[scalar-relativistic PBE0] isolated neutral Se–Ta atom pair, lowest electronic state found, head-on collision, by centre-of-mass energy (remark: not checked against measurements; lacks spin-orbit coupling, which matters here): closest-approach distance at 1 eV = 1.766 Å, closest-approach distance at 3 eV = 1.715 Å, closest-approach distance at 10 eV = 1.594 Å, closest-approach distance at 30 eV = 1.409 Å, closest-approach distance at 100 eV = 1.147 Å, closest-approach distance at 300 eV = 0.905 Å
[scalar-relativistic r2SCAN] isolated neutral Zn–W atom pair, lowest electronic state found, head-on collision, by centre-of-mass energy (remark: not checked against measurements): closest-approach distance at 300 eV = 0.872 Å, closest-approach distance at 1000 eV = 0.655 Å, closest-approach distance at 3000 eV = 0.4805 Å
[scalar-relativistic ωB97M-V] isolated neutral Ga–Sn atom pair, lowest electronic state found, head-on collision, by centre-of-mass energy (remark: not checked against measurements): closest-approach distance at 1 eV = 1.995 Å, closest-approach distance at 3 eV = 1.859 Å, closest-approach distance at 10 eV = 1.632 Å, closest-approach distance at 30 eV = 1.385 Å, closest-approach distance at 100 eV = 1.116 Å, closest-approach distance at 300 eV = 0.886 Å
[scalar-relativistic ωB97M-V] isolated neutral P–Ni atom pair, lowest electronic state found, head-on collision, by centre-of-mass energy (remark: not checked against measurements): closest-approach distance at 1000 eV = 0.4658 Å, closest-approach distance at 3000 eV = 0.3117 Å